antipolar Pbca-ZrO2 with 6.25% of the host cations replaced by potassium and 4.69% of the oxygen sites left vacant to compensate, relaxed lattice parameters and positions (zero stress), one Zr30K2O61 SQS, no configurational averaging
functional: r2SCAN+rVV10
mean Bader net atomic charge on potassium: 0.82 e
mean Bader net atomic charge on zirconium: 2.67 e
mean Bader net atomic charge on oxygen: -1.34 e